DFT results

HSE06 on r2SCAN+rVV10 geometries gives ZrO$_2$ (polar orthorhombic Pca2₁) doped with Gd on 6.25% of the cation sublattice and charge-balanced by vacancies on 1.56% of O sites ((001) film, in-plane biaxial strain +1%, a single quasi-random Zr$_{30}$Gd$_2$O$_{63}$ configuration, best (lowest) unconstrained path found for reversing P in 32 f.u.) (remark: not checked against measurements) a ΔE$_{sw}$ (switching barrier) of 17.0 meV per formula unit.
LDA gives Hf$_{0.5}$Zr$_{0.5}$O$_2$ (polar orthorhombic Pca2₁) doped with Gd on 6.25% of the cation sublattice and charge-balanced by vacancies on 1.56% of O sites (uniform switching with polar-spacer interchange, (001) film, ε$_{biax}$ = -1%, one quasirandom Hf$_{15}$Zr$_{15}$Gd$_2$O$_{63}$ cell) (remark: not checked against measurements) a ΔE$_{sw}$ (switching barrier) of 44.2 meV per formula unit, an energy difference between the reversed and initial states at fixed dopant positions of 23.4 meV per formula unit and a half the switched polarization along c of 53.2 μC/cm².